Simulation summary

compound, case, functional, remark, transition-state energy (relative to the separated reactants) [eV], activation barrier (from the adsorbed state) [eV], reaction energy (from the separated reactants to the adsorbed products) [eV], reaction energy (from the separated reactants to the separated products) [eV]
methylated amorphous SiO2 with 2.8 Si-CH3/nm² and 1.4 OH/nm² (model of SiOCH), "reaction [C4H10O3Si]H* + Ru(EtCp)2 → [C4H10O3Si]Ru(EtCp)* + EtCpH (Ru(EtCp)2 = bis(ethylcyclopentadienyl)ruthenium) at a full inhibitor layer of butyltrihydroxysilane (bound by Si(nBu)(OH)3 → SiC4H11O3* + H*; 2.8 per nm²), 1.45 nm² periodic slab model", HSE06-D3(BJ)//r2SCAN+rVV10, not checked against measurements; one patch of a glass that a learned potential made; the slab may have a lower form, 1.87, 2.69, 0.90, 2.30